First-principles data

At the GGA-PBEsol level, FeCdSn2SbAs3 (Cm) (remark: not the ground state) shows a formation enthalpy of 0.08 eV/atom.
At the MACE-MPA-0 (machine-learned potential) level, HfSn3Zr4O2 (Fmmm, No. 69) shows a formation enthalpy of -0.97 eV/atom.
At the DFT-LDA level, NaLi2S9 (Imm2, No. 44) shows a formation enthalpy of -0.63 eV/atom.
According to MACE-MPA-0 (machine-learned potential), alpha-BaZrP2O8 (C2/m, No. 12) has a formation enthalpy of -3.01 eV/atom.
According to r2SCAN+SOC, VMoN (Imma, No. 74) has a formation enthalpy of -0.68 eV/atom.
According to r2SCAN meta-GGA, CaZn2GaSi (I-4m2, No. 119) has a formation enthalpy of -0.30 eV/atom.
According to GGA-PBEsol, Pb2AlTaO6 (Fm-3m, No. 225) has a formation enthalpy of -2.28 eV/atom.
At the GGA-PBEsol level, RuNiZn2 (P4/mmm, No. 123) shows a formation enthalpy of -0.06 eV/atom.
According to SOGGA11, Ba3PtO4 (I4/mmm, No. 139) has a formation enthalpy of -1.60 eV/atom.
At the GGA-PBEsol level, BaSrMgMoO6 (F-43m) shows a formation enthalpy of -2.72 eV/atom.
At the DFT-LDA level, ordered NaCd0.5Zn1.5Al0.5Ga0.5S4 (P1, No. 1) shows a formation enthalpy of -1.01 eV/atom.
At the r2SCAN+D3(BJ)-ATM level, In7PAs6 (R3m, No. 160) (remark: doubtful: it includes the strain energy of another functional's geometry) shows a formation enthalpy of -0.37 eV/atom.
At the PET-OMat-S (machine-learned potential) level, Ru2NiCu (R-3m) shows a formation enthalpy of 0.23 eV/atom.
At the GGA-PBEsol level, ScRhCuAu (Pmmm, No. 47) shows a formation enthalpy of -0.63 eV/atom.
According to optPBE-vdW, Ti3AuAl2 (P4/mmm) has a formation enthalpy of -0.42 eV/atom.
At the rVV10 level, MoSTe (P-6m2, No. 187) shows a formation enthalpy of -0.50 eV/atom.
At the GGA-PBEsol level, Sc2N (R-3m, No. 166) shows a formation enthalpy of -1.40 eV/atom.
At the r2SCAN+D3(BJ)-ATM level, sodium bifluoride (Pnnm, No. 58) shows a formation enthalpy of -2.41 eV/atom. Experiment gives NaHF2 (R-3m) a formation enthalpy of -216.6 kcal/mol, or -2.348 eV/atom (298 K).
According to GGA-PBEsol, Ca2PdO4 (Cmmm, No. 65) has a formation enthalpy of -2.06 eV/atom.
According to MACE-MPA-0 (machine-learned potential), Ti6HfNb2In3 (Cmmm, No. 65) has a formation enthalpy of -0.14 eV/atom.
According to GGA-PBEsol, CdGa2Se2 (R-3m, No. 166) has a formation enthalpy of -0.30 eV/atom.
According to r2SCAN meta-GGA, Hf3Co3Ni3In2Ga (Imm2, No. 44) has a formation enthalpy of -0.42 eV/atom.
According to rSCAN, Li3TaSSe3 (R3m, No. 160) (remark: doubtful: it includes the strain energy of another functional's geometry) has a formation enthalpy of -1.23 eV/atom.
At the GGA-PBEsol level, Ti4CuAg (Cmmm, No. 65) shows a formation enthalpy of -0.08 eV/atom.